Computed values

Q: What does DD-PBE0 on HSE06 geometries give for O on N's site next to Ti on Al's site in wurtzite AlN [P63mc] (charge 0, spin 1, about Cs symmetry, nucleus: Al with 4 N at 1.85 to 1.90 Å, 3.19 Å from the atom with the most spin)?
A: The quadrupole coupling constant C$_Q$(²⁷Al) is -4.03 MHz and the Voronoi spin population of the atom is 0.013 electrons.

Task: estimate the PBEsol on HSE06 geometries result for the N–Zr complex (NO–ZrAl) in alpha-aluminum oxide (charge +1, spin 1/2, about C1 symmetry, nucleus: Al with 5 O at 1.86 to 2.00 Å and 1 N at 1.91 Å, 1.91 Å from the atom with the most spin).
Answer: quadrupole coupling constant C$_Q$(²⁷Al) -5.25 MHz and Voronoi spin population of the atom 0.001 electrons